Simulation summary

Within PBEsol on rescaled r2SCAN geometries, cleavage fracture on a (111) plane decorated with Rh_Al substitutional defects in Al (No. 225) (3.63 Rh per nm² or 1 per 4 primitive cells of the plane, neutral cell, cut between atomic planes 2.30 Å apart) (remark: the same calculation in r2SCAN missed its lab check) is found to have a change in the relaxed work of separation per Rh atom (its segregation energy from the crystal to the new surface, negative if it embrittles) of 0.19 eV and a relative change in the relaxed work of separation (from the pure crystal's) of 5.5 %.